[PBE] TaNbCo4 (No. 164): length of lattice vector a = 4.774 Å, c-axis lattice parameter = 7.739 Å
[PBE] In2SbAs (No. 115), under biaxial strain of +2% in the (001) plane: length of lattice vector a = 4.630 Å, c-axis lattice parameter = 6.268 Å, density = 5.270 g cm⁻³, mean nearest-neighbor separation = 2.768 Å, shortest Sb–neighbor distance in the first coordination shell = 2.855 Å, longest Sb–X distance (X = first-shell neighbor) = 2.855 Å
[PBEsol] WMoMnB2 (No. 65): length of lattice vector a = 8.114 Å, unit-cell parameter b = 8.129 Å, c-axis lattice parameter = 3.147 Å, density = 11.40 g cm⁻³, mean nearest-neighbor separation = 2.128 Å, shortest Mo–neighbor distance in the first coordination shell = 2.307 Å
[PBEsol] Bi2AlFeO6 (No. 146), uniaxial strain ε = -1.5% along [0001] (remark: not the ground state): length of lattice vector a = 5.487 Å, c-axis lattice parameter = 13.35 Å, density = 8.538 g cm⁻³, mean nearest-neighbor separation = 1.999 Å, shortest Bi–neighbor distance in the first coordination shell = 2.322 Å, longest Bi–X distance (X = first-shell neighbor) = 2.444 Å
[PBE] Zr3WRu2Si3 (No. 38), under biaxial strain of +3% in the (001) plane: length of lattice vector a = 3.641 Å, unit-cell parameter b = 12.24 Å, c-axis lattice parameter = 6.820 Å, density = 8.127 g cm⁻³, mean nearest-neighbor separation = 2.613 Å, shortest Ru–neighbor distance in the first coordination shell = 2.493 Å
[PBE] Ta4CoP (No. 124): length of lattice vector a = 6.147 Å, c-axis lattice parameter = 4.981 Å
[PBEsol] SrZrO3 (No. 221), pressure: 5 GPa: length of lattice vector a = 4.085 Å, density = 5.525 g cm⁻³, mean nearest-neighbor separation = 2.212 Å, average Sr-site bond length (12 nearest neighbors) = 2.889 Å; vs measured: SrZrO3 (cubic perovskite, Pm-3m) at ambient pressure: a = 4.154 Å (high-temperature phase, stable above 1360 K), density = 5.48 g/cm³ (pycnometry)
[PBE] Ca2ZnO3 (No. 71): length of lattice vector a = 3.294 Å, unit-cell parameter b = 4.760 Å, c-axis lattice parameter = 9.807 Å, density = 4.181 g cm⁻³, mean nearest-neighbor separation = 2.270 Å, shortest O–neighbor distance in the first coordination shell = 2.237 Å
[PBEsol] KBiTi2O6 (No. 25), pressure: 7.5 GPa: length of lattice vector a = 3.821 Å, unit-cell parameter b = 7.704 Å, c-axis lattice parameter = 3.938 Å, density = 6.299 g cm⁻³, mean nearest-neighbor separation = 1.994 Å, average Ti-site bond length (6 nearest neighbors) = 1.952 Å; vs measured: K0.5Bi0.5TiO3 (alloy, tetragonal, P4mm) at ambient pressure: density = 5.77 g/cm³ (ceramic, 298 K, X-ray density, powder XRD Rietveld)
[PBE+U] CoFe2V2O8 (No. 64): length of lattice vector a = 6.122 Å, unit-cell parameter b = 11.97 Å, c-axis lattice parameter = 8.395 Å
[PBE] Al4SbPS3 (No. 187), pressure: 8 GPa: length of lattice vector a = 7.487 Å, c-axis lattice parameter = 3.558 Å, density = 3.431 g cm⁻³, mean nearest-neighbor separation = 2.388 Å, shortest P–neighbor distance in the first coordination shell = 2.288 Å, longest P–X distance (X = first-shell neighbor) = 2.288 Å
[r2SCAN] Ti3MoSi3Ge (Pm), -2% uniaxial strain along [100]: length of lattice vector a = 4.372 Å, unit-cell parameter b = 3.546 Å, c-axis lattice parameter = 7.544 Å, density = 5.628 g cm⁻³, mean nearest-neighbor separation = 2.574 Å, shortest Ge–neighbor distance in the first coordination shell = 2.624 Å
[PBEsol] ZrGeSi2O8 (No. 82), under biaxial strain of +0.75% in the (001) plane: length of lattice vector a = 4.615 Å, c-axis lattice parameter = 10.65 Å, density = 5.094 g cm⁻³, mean nearest-neighbor separation = 1.728 Å, shortest Ge–neighbor distance in the first coordination shell = 1.939 Å, longest Ge–X distance (X = first-shell neighbor) = 1.939 Å
[PBEsol] Y2ScAlO6 (No. 187): length of lattice vector a = 3.509 Å, c-axis lattice parameter = 11.72 Å, density = 4.593 g cm⁻³, mean nearest-neighbor separation = 2.007 Å, shortest Sc–neighbor distance in the first coordination shell = 2.026 Å, longest Sc–X distance (X = first-shell neighbor) = 2.056 Å
[PBEsol] Pt2SbAs (No. 187), under biaxial strain of -1% in the (0001) plane: length of lattice vector a = 3.993 Å, c-axis lattice parameter = 5.490 Å, density = 12.85 g cm⁻³, mean nearest-neighbor separation = 2.674 Å, shortest As–neighbor distance in the first coordination shell = 2.666 Å, longest As–X distance (X = first-shell neighbor) = 2.666 Å
[PBEsol] BaHg2Si2Se7 (No. 7): length of lattice vector a = 7.108 Å, unit-cell parameter b = 7.589 Å, c-axis lattice parameter = 14.46 Å, density = 5.484 g cm⁻³, mean nearest-neighbor separation = 2.423 Å, ∠(a, c) of the conventional cell = 117.0 degrees
[PBEsol] zincblende GaAs (No. 216), uniaxial strain ε = +1% along [111]: length of lattice vector a = 5.673 Å, density = 5.263 g cm⁻³, mean nearest-neighbor separation = 2.453 Å, shortest Ga–neighbor distance in the first coordination shell = 2.453 Å, longest Ga–X distance (X = first-shell neighbor) = 2.465 Å, mean transverse strain ε_trans = -0.178 %; vs measured: unstrained GaAs (cubic, F-43m): density = 5.32 g/cm³ (298 K); unstrained GaAs (zincblende, F-43m): a = 5.65 Å (298 K)
[PBE+U] KMnV2O7 (P2/c): length of lattice vector a = 8.192 Å, unit-cell parameter b = 5.067 Å, c-axis lattice parameter = 6.994 Å, ∠(a, c) of the conventional cell = 101.0 degrees
[PBE] LaGaGe (No. 187): length of lattice vector a = 4.361 Å, c-axis lattice parameter = 4.326 Å, density = 6.557 g cm⁻³, mean nearest-neighbor separation = 2.785 Å
[PBE] RbNi4In2 (I4/mcm): length of lattice vector a = 8.240 Å, c-axis lattice parameter = 7.715 Å
[PBEsol] Ba2TiSnO6 (P4/mmm), at 4 GPa: length of lattice vector a = 5.673 Å, c-axis lattice parameter = 4.030 Å, density = 6.878 g cm⁻³, mean nearest-neighbor separation = 2.147 Å, shortest Ba–neighbor distance in the first coordination shell = 2.837 Å, longest Ba–X distance (X = first-shell neighbor) = 2.844 Å
[PBEsol] Ga6InAlN8 (No. 111), under biaxial strain of -0.5% in the (001) plane: length of lattice vector a = 4.521 Å, c-axis lattice parameter = 9.123 Å, density = 5.985 g cm⁻³, mean nearest-neighbor separation = 1.941 Å, shortest N–neighbor distance in the first coordination shell = 1.892 Å, longest N–X distance (X = first-shell neighbor) = 2.113 Å
[r2SCAN] TiTaNb2Co8 (No. 160), under biaxial strain of -3% in the (0001) plane: length of lattice vector a = 4.558 Å, c-axis lattice parameter = 23.56 Å, density = 10.41 g cm⁻³, mean nearest-neighbor separation = 2.413 Å, shortest Nb–neighbor distance in the first coordination shell = 2.664 Å, longest Nb–X distance (X = first-shell neighbor) = 2.928 Å
[PBEsol] WCoPtNi (No. 47), under biaxial strain of -0.8% in the (001) plane: length of lattice vector a = 3.497 Å, unit-cell parameter b = 3.688 Å, c-axis lattice parameter = 3.894 Å, density = 16.42 g cm⁻³, mean nearest-neighbor separation = 2.541 Å, shortest W–neighbor distance in the first coordination shell = 2.541 Å
[PBEsol] Hf4ZrW3C8 (No. 8), under biaxial strain of +2.4% in the (001) plane: length of lattice vector a = 21.33 Å, unit-cell parameter b = 3.262 Å, c-axis lattice parameter = 5.464 Å, density = 12.76 g cm⁻³, mean nearest-neighbor separation = 2.230 Å, shortest W–neighbor distance in the first coordination shell = 2.152 Å
[PBE+D3(BJ)] Zr2Pd3AlCl2 (No. 119): length of lattice vector a = 3.486 Å, c-axis lattice parameter = 26.22 Å, density = 6.249 g cm⁻³, mean nearest-neighbor separation = 2.587 Å, shortest Pd–neighbor distance in the first coordination shell = 2.465 Å, longest Pd–X distance (X = first-shell neighbor) = 2.749 Å
[PBE] WMoCo2Al4 (No. 25), under biaxial strain of +0.5% in the (001) plane (remark: not the ground state): length of lattice vector a = 3.526 Å, unit-cell parameter b = 3.878 Å, c-axis lattice parameter = 8.194 Å, density = 7.493 g cm⁻³, mean nearest-neighbor separation = 2.592 Å, shortest Co–neighbor distance in the first coordination shell = 2.560 Å
[r2SCAN] wurtzite AlAs (P63mc): length of lattice vector a = 4.005 Å, c-axis lattice parameter = 6.589 Å, density = 3.697 g cm⁻³, mean nearest-neighbor separation = 2.456 Å, minimum Al–neighbor distance d_min = 2.456 Å; vs measured: AlAs (zincblende, F-43m): density = 3.7 g/cm³ (298 K)
[PBE] RbTlBi2O4 (No. 5), uniaxial strain ε = +1% along [100]: length of lattice vector a = 7.897 Å, density = 6.795 g cm⁻³, mean nearest-neighbor separation = 2.276 Å, shortest O–neighbor distance in the first coordination shell = 2.113 Å, mean transverse strain ε_trans = -0.490 %
[PBE] HfZrSe2Te2, two-dimensional structure: length of lattice vector a = 3.875 Å, unit-cell parameter b = 6.711 Å, mean nearest-neighbor separation = 2.757 Å, thickness d from the bottommost to the topmost atom = 3.698 Å
[r2SCAN] Sn3Ge5 (No. 6), under biaxial strain of +0.5% in the (001) plane: length of lattice vector a = 7.425 Å, unit-cell parameter b = 4.275 Å, c-axis lattice parameter = 7.413 Å, density = 5.388 g cm⁻³, mean nearest-neighbor separation = 2.567 Å, shortest Sn–neighbor distance in the first coordination shell = 2.603 Å
[PBE] Ga5AlN5P (Cm), +0.5% uniaxial strain along [010]: length of lattice vector a = 12.26 Å, unit-cell parameter b = 3.334 Å, c-axis lattice parameter = 7.915 Å, density = 5.094 g cm⁻³, mean nearest-neighbor separation = 1.991 Å, shortest N–neighbor distance in the first coordination shell = 1.935 Å